{"compound": "H-covered Si(001)-2×1, strained by −1.5% in its plane", "system": "neutral Sb atom on Si's site, 2.29 nm² cell", "method": "r2SCAN+rVV10", "remark": "a state is metallic, and so sensitive to the k-mesh", "Hirshfeld charge of the Sb atom (in the top atomic layer) [e]": 0.23, "Hirshfeld charge of the Sb atom (in the third atomic layer (between the dimer rows)) [e]": 0.15, "Hirshfeld charge of the Sb atom (in the third atomic layer (under a dimer row)) [e]": 0.14, "Hirshfeld charge of the Sb atom (in the fourth atomic layer (between the dimer rows)) [e]": 0.15, "Hirshfeld charge of the Sb atom (in the fourth atomic layer (under a dimer row)) [e]": 0.14, "Hirshfeld charge of the Sb atom (in the sixth atomic layer) [e]": 0.15}
{"compound": "the gas-phase dissociative ionization e⁻ + Ir(MeCp)(chd) → Ir(MeCp)⁺ + chd + 2 e⁻", "system": "chd: 1,3-cyclohexadiene", "method": "B2GP-PLYP-D3(BJ)//ωB97X-D3(BJ)", "remark": "not checked against measurements", "thermochemical onset at 0 K [eV]": 11.38}
{"compound": "gaseous Ca(OH)", "system": "name: hydroxocalcium", "method": "ωB97X-D3(BJ)", "harmonic vibrational wavenumber (mode 1 of 4, in increasing order) [cm⁻¹]": 380, "harmonic vibrational wavenumber (mode 2 of 4, in increasing order) [cm⁻¹]": 389, "harmonic vibrational wavenumber (mode 3 of 4, in increasing order) [cm⁻¹]": 632, "harmonic vibrational wavenumber (mode 4 of 4, in increasing order) [cm⁻¹]": 4007}
{"compound": "amorphous InGaZnO4 (cooled at 3 K/ps)", "system": "O atom (neighbours Ga at 1.80 Å (which has 4 O), Zn at 1.96 Å (4 O), In at 2.16 Å (5 O)), defect-free, quenched sample 1, 1 eV broadening, energy scale calibrated to ZnO's measured peak", "method": "r2SCAN with a full core hole", "remark": "such values missed their lab check; a learned potential made the glass", "oxygen K-edge photoabsorption onset (defined by σ reaching 0.25 Mb) [eV]": 531.81, "intensity-weighted mean energy of the O K-edge absorption (528–548 eV) [eV]": 538.68, "position of the 1st of 6 absorption peaks at the O K edge [eV]": 533.2, "position of the 2nd of 6 oxygen K-edge absorption peaks [eV]": 535.2, "O K-edge absorption peak energy (3rd of 6 peaks) [eV]": 537.2, "photon energy of the 4th of 6 absorption maxima at the oxygen K edge [eV]": 543.5}
{"compound": "reactant complex of the gas-phase reaction HN(CH3)2 + SiCl(OSiH3)3 → HCl + Si(OSiH3)3(N(CH3)2)", "system": "singlet; second reactant: a molecular model of a chloride; surface modeled: silica", "method": "ωB97X-D3(BJ)", "separation of the silicon and nitrogen atoms between which the reaction forms a bond [Å]": 3.35, "Mayer bond order of the Si–N bond formed in the reaction": 0.00}
{"compound": "amorphous Al2O3 with 7.2 OH per nm²", "system": "bis(cyclopentadienyl)dihydridomolybdenum adsorbed on a full inhibitor layer of (dimethylamino)trimethylsilane (bound by SiMe3(NMe2) + H* → SiC3H9* + C2H7N; 2.7 per nm²), 1.11 nm² cell, gas at 10 Pa", "method": "transition-state theory on r2SCAN+rVV10", "remark": "not checked against measurements; one patch of a glass that a learned potential made; the slab has a lower form; with estimated vibrations", "log10 of the equilibrium fractional coverage by the intact molecule at 250 °C, ignoring reactions": -7.8}
{"compound": "one Mo atom filling a monovacancy 2.2 Å beneath the Ir(111) surface", "method": "rev-vdW-DF2", "signed vertical distance of Mo above the clean slab's top atoms [Å]": -2.12, "Mo off-centering distance [Å]": 0.06, "minimum Mo–Ir interatomic distance [Å]": 2.64, "AIM atomic charge q_Mo [e]": 1.16, "max. host atom displacement [Å]": 0.04}
{"compound": "a-InGaZnO (In:Ga:Zn = 1:1:2)", "system": "nearest metal to an H on metal at an O vacancy holding one H (charge -1; with two electrons trapped on metals)", "method": "LAK ΔSCF on r2SCAN geometries", "remark": "not checked against measurements; a learned potential made the glass; without the cell's charged background, about 0.2 eV higher per unit of positive charge; most sites may ionize in a larger cell; some sites include a lasting rearrangement of the glass; most sites are probably less stable than at charge +1", "avg. ΔBE(Ga 2p) (5 Ga sites, vs. mean Ga BE of the defect-free film) [eV]": -0.10, "Ga 2p CLS (min. of 5 Ga sites, site BE minus average Ga BE in the defect-free film) [eV]": -0.29, "Ga 2p core-level binding energy shift relative to the Ga average in the defect-free film (maximum over 5 sites where the atom is Ga) [eV]": 0.33}